formula & symmetry & method & first-neighbor distance r(Ir–Si) [Å] & first-neighbor distance r(Pd–Si) [Å] & first-neighbor distance r(Y–Ir) [Å] \\
\hline
Ir$_{3}$PdSi$_{4}$Y$_{2}$ & P$\bar{4}$m2, no. 115 & r²SCAN & 2.35 & 2.45 & 3.12 \\